- Pt2Cu (10-11) surface [R-3m, No. 166], 11.6 Å thick: PBEsol N(E) within ~0.2 eV of EF 1.095 states/eV per atom
- Ir (0001) surface [R-3m, No. 166], 13.3 Å thick: SG4 N(E) within ~0.2 eV of EF 1.236 states/eV per atom
- MgLa2 [Cmcm, No. 63]: r2SCAN+D4 N(E) within ~0.2 eV of EF 1.153 states/eV per atom
- CaLa2Cu3 [P4/mmm, No. 123]: r2SCAN N(E) within ~0.2 eV of EF 0.759 states/eV per atom
- TaAs2, (101)-cut slab, approx. thickness 10 Å, Si instead of the outermost As: LDA N(E) within ~0.2 eV of EF 0.419 states/eV per atom
- Nb3MoAl2C2 [P3m1]: r2SCAN N(E) within ~0.2 eV of EF 0.373 states/eV per atom
- La2GaTe [R-3m, No. 166]: r2SCAN N(E) within ~0.2 eV of EF 0.610 states/eV per atom, mean Fermi velocity ⟨vF⟩ 3.677 10⁵ m/s
- Zr6RuIn (10-10) surface [R-3, No. 148], 7.0 Å thick: GAM N(E) within ~0.2 eV of EF 1.292 states/eV per atom